Computed values

La3In2Ge in P-3m1 by DFT (PBEsol) -> formation energy per atom -0.60 eV atom⁻¹
BaAu2SnS4 in I222 by DFT (PBEsol) -> formation energy per atom -0.76 eV atom⁻¹
CsRbCdNiF6 in F-43m by DFT (r2SCAN) (remark: not the ground state) -> formation energy per atom -2.66 eV atom⁻¹
MgLa4Cu in P4/mmm by DFT (r2SCAN) -> formation energy per atom -0.05 eV atom⁻¹